Simulation summary

## InGaZnO4 in the amorphous phase, Ga atom (bonded to 4 O; 3.30 Å from the defect) at an O vacancy (charge +2; the missing O was bonded to 3 In and 1 Ga; nearest metals In at 2.1 Å, Ga at 2.3 Å, In at 2.5 Å, In at 3.0 Å and Ga at 3.3 Å)
LAK on r2SCAN geometries results
remark: such values missed their lab check; a learned potential made the glass; includes a lasting rearrangement of the glass
quadrupole coupling C_Q of ⁷¹Ga: 24.3 MHz